With HSE06 ΔSCF on r2SCAN+rVV10 geometries, we obtain for an N atom (in C6H20HfN3O3Sn; bonded to 2 C and Sn; one of 2 alike) of the adsorbed product of the step Hf-O-H* + Sn(NMe2)4 → Hf-O-Sn(NMe2)3* + HNMe2 (earlier: HfCl4 binds at O-H and loses Cl as HCl, then H2O replaces the grafted group's Cl with OH, releasing HCl (three times)) on α-cristobalite SiO2(101) with 4.9 single silanols per nm² (coverage 0.61 per nm²) (remark: its lab check passed, but had no case like this; the product may have lower forms) a N 1s binding energy (referenced to the vacuum level of the adsorbate-free surface, calibrated to one measured line) of 404.17 eV.
Calculations on a surface N atom (bonded to 2 H and Si, and to Hf of the adsorbate; 0.1 Å above the adsorbate-free surface's top heavy atom) beside the adsorbed product of the step N-Hf(NH2)(NMe2)2* + NH3 → N-Hf(NH2)2(NMe2)* + HNMe2 (earlier: Hf(NMe2)4 binds at N-H and loses NMe2 as HNMe2, then NH3 replaces the grafted group's NMe2 with NH2, releasing HNMe2) on β-Si3N4(0001) with 6.0 NH2 and 6.0 NH per nm² (coverage 0.67 per nm²) with HSE06 ΔSCF on r2SCAN+rVV10 geometries (remark: its lab check passed, but had no case like this; the product may have lower forms) yield a N 1s binding energy (referenced to the vacuum level of the adsorbate-free surface, calibrated to one measured line) of 402.66 eV and a N 1s core-level shift with respect to the substrate line of 2.22 eV.